[r2SCAN meta-GGA] orthorhombic NiCu3 [Pmmn]: Ni 3d PDOS at E_F (states/eV/Ni atom) = 0.66, Cu 3d PDOS at E_F (states/eV/Cu atom) = 0.12
[r2SCAN+U+rVV10] trigonal V3Br7Cl [P3m1]: V 3d PDOS at E_F (states/eV/V atom) = 1.63, Br 4p PDOS at E_F (states/eV/Br atom) = 0.22, Cl 3p PDOS at E_F (states/eV/Cl atom) = 0.003
[r2SCAN+rVV10] pyrite-type MnTe2: Mn 3d PDOS at E_F (states/eV/Mn atom) = 0.047, Te 5s PDOS at E_F (states/eV/Te atom) = 0.001, Te 5p PDOS at E_F (states/eV/Te atom) = 0.046
[r2SCAN meta-GGA] rhombohedral CoHf3Se6 [R-3]: Co 3d PDOS at E_F (states/eV/Co atom) = 0.30, Hf 5d PDOS at E_F (states/eV/Hf atom) = 0.78, Se 4p PDOS at E_F (states/eV/Se atom) = 0.094
[r2SCAN meta-GGA] tetragonal NbRu2Pd [P4/mmm]: Nb 4d PDOS at E_F (states/eV/Nb atom) = 0.41, Ru 4d PDOS at E_F (states/eV/Ru atom) = 0.91, Pd 4d PDOS at E_F (states/eV/Pd atom) = 0.20
[r2SCAN meta-GGA] hexagonal La [P6/mmm]: La 5d PDOS at E_F (states/eV/La atom) = 1.17, La 4f PDOS at E_F (states/eV/La atom) = 0.11
[r2SCAN meta-GGA] monoclinic Sr2InGe [P21/m]: Sr 4d PDOS at E_F (states/eV/Sr atom) = 0.43, In 5s PDOS at E_F (states/eV/In atom) = 0.011, In 5p PDOS at E_F (states/eV/In atom) = 0.77, Ge 4s PDOS at E_F (states/eV/Ge atom) = 0.007, Ge 4p PDOS at E_F (states/eV/Ge atom) = 0.26
[r2SCAN+rVV10] wurtzite HgTe: Hg 5d PDOS at E_F (states/eV/Hg atom) = 0.001, Te 5s PDOS at E_F (states/eV/Te atom) = 0.00, Te 5p PDOS at E_F (states/eV/Te atom) = 0.007
[r2SCAN meta-GGA] rhombohedral DyCo12B6 [R-3m]: Dy 5d PDOS at E_F (states/eV/Dy atom) = 0.27, Co 3d PDOS at E_F (states/eV/Co atom) = 0.74, B 2p PDOS at E_F (states/eV/B atom) = 0.16
[r2SCAN meta-GGA] tetragonal ScMg2TiCu4 [P4/mmm]: Sc 3d PDOS at E_F (states/eV/Sc atom) = 1.13, Ti 3d PDOS at E_F (states/eV/Ti atom) = 1.97, Cu 3d PDOS at E_F (states/eV/Cu atom) = 0.13
[r2SCAN meta-GGA] Ca2Co12P7 [P-6]: Ca 3d PDOS at E_F (states/eV/Ca atom) = 0.11, Co 3d PDOS at E_F (states/eV/Co atom) = 0.29, P 3p PDOS at E_F (states/eV/P atom) = 0.10
[r2SCAN meta-GGA] rhombohedral Pt6AgIn8 [R-3]: Pt 5d PDOS at E_F (states/eV/Pt atom) = 0.20, Ag 4d PDOS at E_F (states/eV/Ag atom) = 0.075, In 5s PDOS at E_F (states/eV/In atom) = 0.062, In 5p PDOS at E_F (states/eV/In atom) = 0.27
[r2SCAN meta-GGA] orthorhombic La2MgSi3 [Fmmm]: La 5d PDOS at E_F (states/eV/La atom) = 0.47, La 4f PDOS at E_F (states/eV/La atom) = 0.080, Si 3p PDOS at E_F (states/eV/Si atom) = 0.12
[r2SCAN meta-GGA] hexagonal Y3PdGa3Si2 [P-62m]: Y 4d PDOS at E_F (states/eV/Y atom) = 0.51, Pd 4d PDOS at E_F (states/eV/Pd atom) = 0.30, Ga 4s PDOS at E_F (states/eV/Ga atom) = 0.092, Ga 4p PDOS at E_F (states/eV/Ga atom) = 0.21, Si 3p PDOS at E_F (states/eV/Si atom) = 0.16
[r2SCAN meta-GGA] cubic ScTiPd2 [Fm-3m]: Sc 3d PDOS at E_F (states/eV/Sc atom) = 0.71, Ti 3d PDOS at E_F (states/eV/Ti atom) = 1.93, Pd 4d PDOS at E_F (states/eV/Pd atom) = 0.26
[r2SCAN meta-GGA] tetragonal Ba2Au3Zn4Sn [P-4m2]: Ba 5d PDOS at E_F (states/eV/Ba atom) = 0.92, Au 5d PDOS at E_F (states/eV/Au atom) = 0.067, Zn 3d PDOS at E_F (states/eV/Zn atom) = 0.007, Sn 5s PDOS at E_F (states/eV/Sn atom) = 0.047, Sn 5p PDOS at E_F (states/eV/Sn atom) = 0.60